SrRu2Sn2 (I4/mmm) by MS2 -> N(E) within ~0.2 eV of EF 0.443 states/eV per atom
PuNi3 (Pm-3m) by r2SCAN+SOC (remark: doubtful) -> N(E) within ~0.2 eV of EF 0.556 states/eV per atom, maximum local spin moment 4.219 μB
purple plague (AuAl2) (Fm-3m), +2% uniaxial strain along [110] by HSE06 -> N(E) within ~0.2 eV of EF 0.258 states/eV per atom, mean carrier speed at the Fermi energy 12.68 10⁵ m/s
CaAg2PbSSe3 (P1), under an applied pressure of 2 GPa by r2SCAN -> N(E) within ~0.2 eV of EF 0.444 states/eV per atom
CrCo (Pnma), under an applied pressure of 10 GPa by SOGGA11 -> N(E) within ~0.2 eV of EF 1.274 states/eV per atom
Pd2CuIn (P4/mmm), +2% biaxial strain in the (110) plane, other dimensions held by r2SCAN -> N(E) within ~0.2 eV of EF 0.219 states/eV per atom, mean biaxial stress (tension positive) 6.133 GPa
Fe3CoPt2Ni2 (Pmmm), -0.75% uniaxial deformation along [100] by PBEsol -> N(E) within ~0.2 eV of EF 0.781 states/eV per atom, spin polarization near the Fermi level -40.87 %, maximum local spin moment 2.790 μB, E_strain 0.448 meV/atom, σ_uniaxial (tensile > 0) -1.403 GPa
Zr2PtCo3Si4 (P-4m2) by HISS+SOC -> N(E) within ~0.2 eV of EF 0.309 states/eV per atom
Co2PdPt4 (I4mm) by rMS-RPBEl -> N(E) within ~0.2 eV of EF 1.122 states/eV per atom, spin polarization near the Fermi level -26.97 %, maximum local spin moment 2.103 μB
Rh3Cd2In (P4/mmm) by MS0 -> N(E) within ~0.2 eV of EF 0.433 states/eV per atom
Sc4AuAg2Cd (R-3m) by LDA (VWN) -> N(E) within ~0.2 eV of EF 0.944 states/eV per atom
Pd3In2 (P-3m1) by r2SCAN -> N(E) within ~0.2 eV of EF 0.432 states/eV per atom, elastic tensor component C11 135.1 GPa, elastic tensor component C12 136.0 GPa, elastic tensor component C13 73.94 GPa, elastic tensor component C33 205.4 GPa, elastic tensor component C44 22.87 GPa
Sc4ZrCd5 (P4/mmm), using the Sc4ZrZn5 cell parameters by r2SCAN+D3(BJ) -> N(E) within ~0.2 eV of EF 0.907 states/eV per atom
ordered Ba0.5Sr0.5RhO3 (P3m1) by vdW-DF-C09 -> N(E) within ~0.2 eV of EF 0.571 states/eV per atom
Sr3Mg3In2Ga (P-62m) by HSE06 (remark: doubtful) -> N(E) within ~0.2 eV of EF 0.520 states/eV per atom
Sr3Zn4Si2 (C2/m) by SCAN -> N(E) within ~0.2 eV of EF 0.446 states/eV per atom
LiZrNiIn (P4/nmm) by HSE06 -> N(E) within ~0.2 eV of EF 0.307 states/eV per atom
Hf2CAs (P63/mmc), (0001) in-plane biaxial strain of +1% by v2-sregTM -> N(E) within ~0.2 eV of EF 0.440 states/eV per atom
Cu7Pb (I4/mmm) by PBEsol -> N(E) within ~0.2 eV of EF 0.314 states/eV per atom, modulus of rigidity (Hill average) 31.20 GPa, Hill-averaged Young's modulus 86.78 GPa, elastic tensor component C11 175.4 GPa, elastic tensor component C12 99.45 GPa, elastic tensor component C13 124.8 GPa
Pb2Cr3As2O2 (I-4m2), (001) in-plane biaxial strain of -3% by TM -> N(E) within ~0.2 eV of EF 0.566 states/eV per atom, spin polarization near the Fermi level 36.89 %, maximum local spin moment 3.120 μB
Ta4Au (I4/m) by HISS -> N(E) within ~0.2 eV of EF 0.651 states/eV per atom
ReMoPAs3 (Cm) by PBEsol -> N(E) within ~0.2 eV of EF 0.452 states/eV per atom
LiYbAg2Sb2 (P-3m1), (0001) in-plane biaxial strain of -3% by v2-sregTM -> N(E) within ~0.2 eV of EF 0.088 states/eV per atom
Co2Pd7 (P-31m) by r2SCAN -> N(E) within ~0.2 eV of EF 0.829 states/eV per atom, spin polarization near the Fermi level -60.87 %, maximum local spin moment 2.217 μB